{"compound": "ErFeSi", "space_group": "P4/nmm", "method": "DFT (r2SCAN)", "formation energy [eV/atom]": -0.57}